- bare silicon (001) surface with a 2×1 reconstruction, band of the antisymmetric Si-H stretch of SiH2 bonded to C and Si (one mode per cell) at the reacting site after the step Si2H6(g) → Si2H5* + H* (at the two atoms of one dimer (bare Si and bare C)), 2.4 nm² cell: rev-vdW-DF2 (remark: the product may have lower forms) harmonic wavenumber 2114 cm-1
- hydroxylated α-cristobalite SiO2(101) (single silanols, 4.9 OH/nm²), band of the O-C stretch of CH3 bonded to O (mixed with the skeletal bend at Hf bonded to five O; the 3rd highest in wavenumber of 3 such; one mode per cell) at the reacting site after the step O-H* + Hf(OMe)4 → O-Hf(OMe)3* + MeOH, 1.6 nm² cell: r2SCAN+rVV10 (remark: such values missed their lab check in r2SCAN+rVV10; the product may have lower forms) harmonic wavenumber 1062 cm-1, harmonic wavenumber with D in place of H 1045 cm-1